Calculated properties

* Pt3Zn2Ga (P-3m1): r2SCAN meta-GGA interband ε2 (0.5 eV) 32, interband ε2 (0.75 eV) 11, interband ε2 (1 eV) 6.7, interband ε2 (1.25 eV) 6.0, interband ε2 (1.5 eV) 6.6, interband ε2 (2 eV) 7.5
* RuRh6Pt (P4/mmm): r2SCAN meta-GGA interband ε2 (3 eV) 17, interband ε2 (5 eV) 3.9
* Mg2InGa5 (Pbam, #55): r2SCAN meta-GGA interband ε2 (3 eV) 7.4, interband ε2 (5 eV) 1.7
* La2Au4GaSn3 (P-4m2, #115): r2SCAN meta-GGA interband ε2 (0.5 eV) 41, interband ε2 (0.75 eV) 32, interband ε2 (1 eV) 22, interband ε2 (1.25 eV) 17, interband ε2 (1.5 eV) 19, interband ε2 (2 eV) 22
* YPd8Cu4 (I4/mmm, #139): r2SCAN meta-GGA interband ε2 (3 eV) 15, interband ε2 (5 eV) 5.5
* IrSb2 (Pnnm, #58): r2SCAN meta-GGA interband ε2 (3 eV) 19, interband ε2 (5 eV) 13
* NbPd14Ag (P4/mmm, #123): r2SCAN meta-GGA interband ε2 (0.5 eV) 95, interband ε2 (0.75 eV) 84, interband ε2 (1 eV) 60, interband ε2 (1.25 eV) 49, interband ε2 (1.5 eV) 38, interband ε2 (2 eV) 25
* La2Ni3OsSi4 (P-4m2, #115): r2SCAN meta-GGA interband ε2 (0.5 eV) 50, interband ε2 (0.75 eV) 43, interband ε2 (1 eV) 33, interband ε2 (1.25 eV) 26, interband ε2 (1.5 eV) 19, interband ε2 (2 eV) 17
* MgMnPt6 (P4/mmm): r2SCAN meta-GGA interband ε2 (0.5 eV) 54, interband ε2 (0.75 eV) 58, interband ε2 (1 eV) 44, interband ε2 (1.25 eV) 33, interband ε2 (1.5 eV) 28, interband ε2 (2 eV) 23
* BaYAu (P4/nmm): r2SCAN meta-GGA interband ε2 (3 eV) 6.6, interband ε2 (5 eV) 6.0
* MgRu5Ga6 (Immm, #71): r2SCAN meta-GGA interband ε2 (0.5 eV) 20, interband ε2 (0.75 eV) 29, interband ε2 (1 eV) 26, interband ε2 (1.25 eV) 25, interband ε2 (1.5 eV) 29, interband ε2 (2 eV) 19
* Y3Mg3IrPtCu (P-6, #174): r2SCAN meta-GGA interband ε2 (0.5 eV) 85, interband ε2 (0.75 eV) 58, interband ε2 (1 eV) 42, interband ε2 (1.25 eV) 30, interband ε2 (1.5 eV) 17, interband ε2 (2 eV) 19
* PdAg6Au5 (Immm, #71): r2SCAN meta-GGA interband ε2 (0.5 eV) 56, interband ε2 (0.75 eV) 44, interband ε2 (1 eV) 19, interband ε2 (1.25 eV) 9.3, interband ε2 (1.5 eV) 5.6, interband ε2 (2 eV) 5.8
* TaNbW2 (F-43m, #216): r2SCAN meta-GGA interband ε2 (3 eV) 19, interband ε2 (5 eV) 19
* TaWIr2 (Pmmm, #47): r2SCAN meta-GGA interband ε2 (3 eV) 23, interband ε2 (5 eV) 14
* Ta2NbGe6 (C222, #21): r2SCAN meta-GGA interband ε2 (3 eV) 27, interband ε2 (5 eV) 16
* Cu5Zn5Ga2 (R-3m, #166): r2SCAN meta-GGA interband ε2 (3 eV) 16, interband ε2 (5 eV) 5.1
* Sr3Rh4As4 (Pmmm, #47): r2SCAN meta-GGA interband ε2 (0.5 eV) 52, interband ε2 (0.75 eV) 34, interband ε2 (1 eV) 28, interband ε2 (1.25 eV) 21, interband ε2 (1.5 eV) 19, interband ε2 (2 eV) 15
* BaCa2Au2 (Cmc21, #36): r2SCAN meta-GGA interband ε2 (0.5 eV) 71, interband ε2 (0.75 eV) 51, interband ε2 (1 eV) 36, interband ε2 (1.25 eV) 26, interband ε2 (1.5 eV) 18, interband ε2 (2 eV) 8.0
* TaPt3Cu (C2/c): r2SCAN meta-GGA interband ε2 (3 eV) 19, interband ε2 (5 eV) 10
* Rh6Ga5Si (Immm, #71): r2SCAN meta-GGA interband ε2 (3 eV) 13, interband ε2 (5 eV) 5.5
* Cu3Au3Ga2 (R32, #155): r2SCAN meta-GGA interband ε2 (3 eV) 10, interband ε2 (5 eV) 5.8
* La4MgZn (P4/mmm, #123): r2SCAN meta-GGA interband ε2 (3 eV) 8.7, interband ε2 (5 eV) 3.6
* Ta2NbRh3 (P4/mmm, #123): r2SCAN meta-GGA interband ε2 (0.5 eV) 46, interband ε2 (0.75 eV) 27, interband ε2 (1 eV) 19, interband ε2 (1.25 eV) 18, interband ε2 (1.5 eV) 17, interband ε2 (2 eV) 32